Simulation summary

| Crystal | Symmetry | System | Method | Lattice strain perpendicular to the (0001) planes [%] |
|---|---|---|---|---|
| Al$_{3}$CoCu$_{3}$ | R3m, no. 160 | (0001) biaxial strain, ε = -1.2% | PBEsol | 0.656 |
| HfS$_{2}$SnTe$_{2}$ | P3m1, no. 156 | (0001) biaxial strain, ε = -0.5% | PBE+D3(BJ) | 0.379 |
| SnPtS4 | P-3m1 | +2% biaxial strain in the (0001) plane | PBE+D3(BJ) | -3.086 |
| NiPtTe$_{2}$ | R3m, no. 160 | (0001) biaxial strain, ε = +0.8% | PBEsol | -1.023 |
| AlN$_{2}$W | P3m1, no. 156 | (0001) biaxial strain, ε = +1.2% | r2SCAN | -0.646 |
| BGaP$_{2}$ | P3m1, no. 156 | (0001) biaxial strain, ε = +1% | PBEsol | -0.256 |
| wurtzite gallium(III) nitride | P6$_{3}$mc, no. 186 | (0001) biaxial strain, ε = +1% | PBE | -0.438 |
| Bi4TeSe3 | R-3m | +1% biaxial strain in the (0001) plane | PBEsol | -1.675 |
| AgCo$_{2}$Cu | R3m, no. 160 | (0001) biaxial strain, ε = -1% | PBEsol | 0.699 |
| Ga7N2P5 | R3m | +1.5% biaxial strain in the (0001) plane | PBEsol | -0.692 |
| AlGa$_{2}$InO$_{6}$ | R3, no. 146 | (0001) biaxial strain, ε = -0.5% | PBE | 0.358 |
| C14 Al$_{2}$Hf | - | (0001) biaxial strain, ε = +2% | r2SCAN | -1.022 |
| Al$_{3}$As$_{2}$InP$_{2}$ | R3m, no. 160 | (0001) biaxial strain, ε = -1.5% | PBEsol | 0.864 |
| rhombohedral In2GaAlO6 | R3 | -4.5% biaxial strain in the (0001) plane | PBEsol | 3.967 |
| rhombohedral barium titanium oxide | - | (0001) biaxial strain, ε = +1% | PBE | -0.231 |
| Ba$_{2}$LaO$_{6}$Ta | R-3, no. 148 | (0001) biaxial strain, ε = +1% | PBEsol | -0.969 |
| HfN$_{3}$TiZr | P3m1, no. 156 | (0001) biaxial strain, ε = +0.75% | PBE | -0.595 |
| AlO$_{8}$Sc$_{3}$Zn$_{2}$ | R-3m, no. 166 | (0001) biaxial strain, ε = +1% | PBEsol | -0.668 |
| GeSeSnTe | R3m, no. 160 | (0001) biaxial strain, ε = -1.5% | PBEsol | 1.634 |
| AlBN2 | P3m1 | -1% biaxial strain in the (0001) plane | PBEsol | 0.295 |
| Al$_{3}$C$_{3}$Ti | P6$_{3}$/mmc, no. 194 | (0001) biaxial strain, ε = -2% | PBE | 1.138 |
| 2H-PbI2 | P-3m1 | -3.6% biaxial strain in the (0001) plane | PBE+D3(BJ) | 3.498 |
| h-boron nitride | - | (0001) biaxial strain, ε = -1.5% | r2SCAN+rVV10 | -0.331 |
| FeSb$_{2}$Sc$_{6}$ | P-62m, no. 189 | (0001) biaxial strain, ε = -1% | PBEsol | 0.931 |
| GaAl2PAs2 | P3m1 | -1.2% biaxial strain in the (0001) plane | PBEsol | 0.629 |
| 1T-hafnium disulphide | P-3m1, no. 164 | (0001) biaxial strain, ε = -1% | PBE+D3(BJ) | 0.360 |
| ordered Sc$_{0.5}$In$_{0.5}$N | P3m1, no. 156 | (0001) biaxial strain, ε = +2.4% | PBE | -3.173 |
| BAs (boron arsenide) | P6$_{3}$/mmc, no. 194 | (0001) biaxial strain, ε = -0.5% | r2SCAN+rVV10 | -0.030 |
| LuO$_{3}$Sc | P3m1, no. 156 | (0001) biaxial strain, ε = +2.4% | PBEsol | -2.733 |
| Janus SnSSe | P3m1 | +1% biaxial strain in the (0001) plane | PBE+D3(BJ) | -1.068 |
| 6H-cadmium(II) iodide | P-3m1, no. 164 | (0001) biaxial strain, ε = -3% | PBE+D3(BJ) | 2.246 |
| rhombohedral lanthanum gallate | - | (0001) biaxial strain, ε = -1.5% | PBEsol | 1.074 |